triclinic C10H8N2O2Se (No. 2)
functional: SevenNet-l3i5+D3(BJ) (machine-learned potential)
energy of formation: -0.07 eV/atom

orthorhombic As2MnSm3 (No. 62)
functional: PBE
energy of formation: -0.85 eV/atom

monoclinic AsGeLu4Se2 (No. 10)
functional: PBEsol
energy of formation: -1.48 eV/atom

orthorhombic Ca2Co3NiSi4 (No. 21)
functional: PBEsol
energy of formation: -0.68 eV/atom

tetragonal Mn5Ti4W (No. 123)
functional: r²SCAN
remark: doubtful
energy of formation: -0.11 eV/atom

tetragonal KORbSb2Sc2 (No. 107)
functional: SevenNet-l3i5 (machine-learned potential)
energy of formation: -1.28 eV/atom

tetragonal CrCs2F4 (No. 139)
functional: HSE06
remark: not the ground state
energy of formation: -2.81 eV/atom

tetragonal AsBr2Ca3Cl (No. 123)
functional: SCAN
energy of formation: -2.16 eV/atom

VCo2Sn (Fm-3m)
functional: LDA
remark: doubtful
energy of formation: -0.12 eV/atom

Ta5C3As2 (R-3m)
functional: optB88-vdW
remark: doubtful: it includes the strain energy of another functional's geometry
energy of formation: -0.58 eV/atom

orthorhombic Ni2P2Y (No. 70)
functional: BEEF-vdW
energy of formation: -0.88 eV/atom

orthorhombic CN3Ta2Zr2 (No. 44)
functional: PBEsol
energy of formation: -1.05 eV/atom